First-principles data

rhombohedral Al4 Ni1 Rh2 in R3̄m, (101̄1) surface plane, 14.1 Å thick film by r2SCAN → work function 4.16 eV
tetragonal Au4 Bi1 Pd5 in P4/mmm, (110) surface plane, 9.5 Å thick film by r2SCAN+SOC → work function 4.93 eV
tetragonal Ag1 Cu1 Zn2 in I4̄m2, (100) surface plane, 7.4 Å thick film by LDA → work function 4.59 eV
Al4 Co1 Ge2 Y2, thin (001)-oriented layer, roughly 10 angstroms thick, using the ordered phase's crystallographic axes by LDA → work function 3.05 eV
RuB2 in Pmmn, (110) surface, 4.9 Å film by LDA → work function 5.53 eV
LaMnRuP2 in I-4m2, (100) surface, 4.0 Å film by PBEsol → work function 3.80 eV
tetragonal Bi3 La1 in I4/mmm, (100) surface plane, 11.8 Å thick film by HSE06 → work function 3.85 eV
monoclinic C6 Ti3 V2 Zr1 in C2/m, (100) surface plane, 13.7 Å thick film by r2SCAN → work function 4.24 eV
Co2Pt3 in I4/mmm, (110) surface, 7.6 Å film by HSE06 → work function 4.93 eV
Ag1 Ba2, thin (100)-oriented layer, about 12 Å thick, with copper in place of the outermost silver by HSE06 → work function 2.60 eV
trigonal Al2 C2 Ta3 Zr1 in P3m1, (112̄0) surface plane, 6.2 Å thick film by HSE06 → work function 3.49 eV
hexagonal Bi1 N2 S1 Ti4 in P6̄m2, (112̄0) surface plane, 8.0 Å thick film by BEEF-vdW → work function 4.03 eV